Simulation summary

- In4ScAlN6 (space group P3m1): PBE+rVV10L (remark: doubtful: it includes the strain energy of another functional's geometry) formation energy -0.44 eV/atom
- hexagonal Al2SeS (space group P6_3mc, No. 186), two-dimensional crystal, 3 layers: PBE+D3(BJ) calculated min. direct gap 2.443 eV
- rhombohedral CaMgGe2Si2 (space group R3m, No. 160), Bi on the Ge site (Bi_{Ge}) (site 2 of 2), 1 in 8: DFT-PBEsol electronic density of states near the Fermi level (within about 0.4 eV) 0.304 states/eV per atom
- body-centered cubic Li, neutral Li self-interstitial (Li_{i}), 54-atom cell, from the pure elements: DFT-PBEsol (remark: doubtful) defect formation energy 0.55 eV
- monoclinic Ga2PAs (space group C2/m, No. 12), (100)-oriented surface, 6.6 Å film: DFT-PBE IP 5.40 eV
- Cr2Se2Te (space group R3m), sheet, 1 layer: rev-vdW-DF2 magnetic moment per atom 1.20 Bohr magnetons per atom
- orthorhombic Ta2W2CN3 (space group Cmm2, No. 35), Nb on the W site (Nb_{W}), 1 in 8: PET-MAD-S 1.6 (machine-learned potential) substitution energy E_sub -2.11 eV
- Ti5Al2C3 MAX phase, In on the Al site (In_{Al}), 16.7% In: DFT-r2SCAN electronic density of states near the Fermi level (within about 0.4 eV) 0.308 states/eV per atom
- Mo4SSe7 (space group P3m1), Al substituting for Mo (site 2 of 4), 1 in 12: rev-vdW-DF2 (remark: doubtful) substitution energy E_sub 2.75 eV
- MoP (space group P-6m2), (11-20) surface, 6.4 Å film: DFT-PBEsol surface energy γ 2.65 J/m²
- monoclinic InGa2Se3 (space group Cm, No. 8), two-dimensional crystal, 1 layer: HSE06@PBE (remark: doubtful) IP 6.17 eV
- orthorhombic ScSbGa2YN5 (space group Imm2, No. 44): PET-OMAD-S (machine-learned potential) Γ-point frequency of the computational cell's topmost phonon branch 619.2 cm⁻¹
- H2MnO2, two-dimensional crystal: r²SCAN+rVV10 calculated max. energy gap near E_F 0.684 eV, calculated occupied-unoccupied gap 0.684 eV
- W2MoN3 (space group Cm): DFT-PBE electronic density of states near the Fermi level (within about 0.2 eV) 0.525 states/eV per atom, G_Hill 159.5 GPa, Hill-averaged Young's modulus 417.0 GPa, Poisson's ratio (Hill) 0.307, longitudinal sound speed in the polycrystalline material 6.493 km s⁻¹, polycrystalline transverse sound velocity 3.426 km s⁻¹
- orthorhombic CoCuAl2 (space group Pmn2_1, No. 31), (100)-oriented surface, 6.2 Å film: DFT-PBEsol avg. NN distance r_NN 2.426 Å, z_max − z_min of the slab's atomic positions 4.387 Å, shortest interatomic distance 2.327 Å
- tetragonal SrAuSi3 (space group I4mm, No. 107), Pd on the Au site (Pd_{Au}), under +0.75% of biaxial strain in the (001) plane (on the ordered crystal's own axes), 1 in 9: DFT-r2SCAN substitution energy E_sub -0.80 eV
- monoclinic RuCoSi2 (space group P2_1, No. 4), (001)-oriented surface, 13.7 Å film: DFT-PBEsol surface energy γ 2.11 J/m²
- Zr3CN (space group R3c), O substituting for C, 1 in 6: r²SCAN+D3(BJ)-ATM substitution energy E_sub -4.20 eV
- Bi2In2As3Br3, neutral Br vacancy (V_{Br}) (site 1 of 3) in a sheet, 20-atom cell: rVV10 (remark: doubtful) cell spin magnetic moment 0.366 μ_B, largest single-site spin moment (m_max) 0.039 μ_B
- tetragonal AlGaN2 (space group P-4m2, No. 115): DFT-r2SCAN formation energy -1.13 eV/atom
- orthorhombic TiNbO4 (space group Cmmm, No. 65), (010)-oriented surface, 10.1 Å film: DFT-PBE WF 4.35 eV
- monoclinic Hf4PtCd (space group C2/m, No. 12), (100)-oriented surface, 5.6 Å film: DFT (LDA) electronic density of states near the Fermi level (within about 0.2 eV) 2.079 states/eV per atom
- SnBiSbS4, two-dimensional crystal: revTPSS (remark: doubtful) EA 5.14 eV
- Cs2GeCS (space group P-6m2): MACE-MPA-0 (machine-learned potential) minimum optical phonon frequency ω_min at the Γ point (imaginary modes negative) -33.59 cm⁻¹